[RPBE//rev-vdW-DF2] reaction H2* → 2 H* on Ru(0001) precovered with 0.6 cymene per nm², 1.59 nm² cell, cymene: p-cymene (remark: any barrier to entering the layer is left out): energy of the activated complex relative to the reactant in the gas phase = -0.21 eV